compound  space group  method  result
ordered W0.25Mo0.75Se2  P-6m2, No. 187  r2SCAN+rVV10  spontaneous polarization P_s 0.0 μC/cm²
Ba5In4Te4Se7  Imm2, No. 44  r2SCAN+rVV10  spontaneous polarization P_s 15.9 μC/cm²; ferroelectric switching barrier (upper bound) 128 meV atom⁻¹; polar well depth ΔE per atom (upper bound) 128 meV atom⁻¹; upper bound on the ideal switching field 64.5 MV/cm; E_nonpolar − E_polar 128 meV atom⁻¹
LaBiO3  C2/c  r2SCAN  spontaneous polarization P_s 0.0 μC/cm²
Sr3La4O9  R3, No. 146  r2SCAN  spontaneous polarization P_s 17.3 μC/cm²; ferroelectric switching barrier (upper bound) 6.3 meV atom⁻¹; polar well depth ΔE per atom (upper bound) 6.3 meV atom⁻¹; upper bound on the ideal switching field 4.8 MV/cm; E_nonpolar − E_polar 6.3 meV atom⁻¹
Cd2OS  Cmc21, No. 36  r2SCAN  spontaneous polarization P_s 57.4 μC/cm²; ferroelectric switching barrier (upper bound) 19.8 meV atom⁻¹; polar well depth ΔE per atom (upper bound) 18.4 meV atom⁻¹; upper bound on the ideal switching field 9.3 MV/cm; E_nonpolar − E_polar 18.4 meV atom⁻¹
SnNb2O6 (tin niobate)  R3, No. 146  r2SCAN  spontaneous polarization P_s 10.9 μC/cm²; ferroelectric switching barrier (upper bound) 5.9 meV atom⁻¹; polar well depth ΔE per atom (upper bound) 5.9 meV atom⁻¹; upper bound on the ideal switching field 9.6 MV/cm; E_nonpolar − E_polar 5.9 meV atom⁻¹
Cd2ZnSe2S  Cmc21, No. 36  r2SCAN+rVV10  spontaneous polarization P_s 52.4 μC/cm²; ferroelectric switching barrier (upper bound) 120 meV atom⁻¹; polar well depth ΔE per atom (upper bound) 120 meV atom⁻¹; upper bound on the ideal switching field 26.5 MV/cm; E_nonpolar − E_polar 120 meV atom⁻¹
ScP3O9 (scandium metaphosphate)  Cc, No. 9  r2SCAN  spontaneous polarization P_s 1.2 μC/cm²; ferroelectric switching barrier (upper bound) 5.6 meV atom⁻¹; polar well depth ΔE per atom (upper bound) 5.6 meV atom⁻¹; upper bound on the ideal switching field 89.7 MV/cm; E_nonpolar − E_polar 5.6 meV atom⁻¹
ordered Mg0.5Cd0.5Se  Pmc21, No. 26  r2SCAN+rVV10  spontaneous polarization P_s 50.1 μC/cm²; ferroelectric switching barrier (upper bound) 75.1 meV atom⁻¹; polar well depth ΔE per atom (upper bound) 75.1 meV atom⁻¹; upper bound on the ideal switching field 24.6 MV/cm; E_nonpolar − E_polar 75.1 meV atom⁻¹
CaC2O2N2 (calcium cyanate)  R3c, No. 161  r2SCAN  spontaneous polarization P_s 6.6 μC/cm²; ferroelectric switching barrier (upper bound) 19.7 meV atom⁻¹; polar well depth ΔE per atom (upper bound) 19.7 meV atom⁻¹; upper bound on the ideal switching field 68.8 MV/cm; E_nonpolar − E_polar 19.7 meV atom⁻¹
AgNO3 (lunar caustic)  R3c, No. 161  r2SCAN  spontaneous polarization P_s 11.7 μC/cm²; ferroelectric switching barrier (upper bound) 3.5 meV atom⁻¹; polar well depth ΔE per atom (upper bound) 3.5 meV atom⁻¹; upper bound on the ideal switching field 6.2 MV/cm; E_nonpolar − E_polar 3.5 meV atom⁻¹
CdZnSeS  P3m1  r2SCAN  spontaneous polarization P_s 58.5 μC/cm²; ferroelectric switching barrier (upper bound) 190 meV atom⁻¹; polar well depth ΔE per atom (upper bound) 190 meV atom⁻¹; upper bound on the ideal switching field 47.2 MV/cm; E_nonpolar − E_polar 190 meV atom⁻¹